Simulation summary

ωB97X-V run on gas-phase ligand-exchange TS for MoO(CH3)2Cl2 + Al(CH3)3 → MoO(CH3)3Cl + Al(CH3)2Cl, singlet PES finished: Mo···Cl separation in the bond undergoing cleavage = 2.39 Å, MBO of the breaking Mo–Cl bond = 0.80, Al···C separation in the bond undergoing cleavage = 2.02 Å, MBO of the breaking Al–C bond = 0.83, Mo-C distance (forming bond) = 2.87 Å, Mo–C Mayer bond order (forming bond) = 0.28
ωB97X-V run on transition state of the gas-phase ligand exchange MoOCl4 + Al(N(CH3)2)3 → MoO(N(CH3)2)Cl3 + Al(N(CH3)2)2Cl, singlet PES finished: Mo···Cl separation in the bond undergoing cleavage = 2.63 Å, MBO of the breaking Mo–Cl bond = 0.60, Al···N separation in the bond undergoing cleavage = 2.01 Å, MBO of the breaking Al–N bond = 0.53, Mo-N distance (forming bond) = 2.21 Å, Mo–N Mayer bond order (forming bond) = 0.61
ωB97X-D3(BJ) run on gas-phase ligand exchange between MoHCl3 and AlH3 to form MoH2Cl2 and AlH2Cl finished: R_Mo–Cl (reacting bond in reactant 1) = 2.22 Å, Mo–Cl Mayer bond order in the first reactant (reacting bond) = 1.10, Hirshfeld charge q_Mo in reactant 1 = 0.57 e, bond distance d(Al–H) (reactant 2, reacting bond) = 1.59 Å, Mayer bond order of the second reactant's reacting aluminum–hydrogen bond = 0.95, Hirshfeld partial charge on the Al atom of the second reactant = 0.49 e
ωB97X-D3(BJ) run on the reactant complex of the gas-phase protolysis MoOCl4 + CH3C(O)OH → MoO(CH3C(O)O)Cl3 + HCl, singlet finished: distance between the Mo and Cl atoms whose bond is broken in the reaction = 2.37 Å, Mayer bond order of the reaction's scissile Mo–Cl bond = 0.90, distance between the H and O atoms whose bond is broken in the reaction = 0.99 Å, Mayer bond order of the reaction's scissile H–O bond = 0.89, separation of the molybdenum and oxygen atoms between which the reaction forms a bond = 2.35 Å, Mo-O Mayer bond order (bond formed by the reaction) = 0.24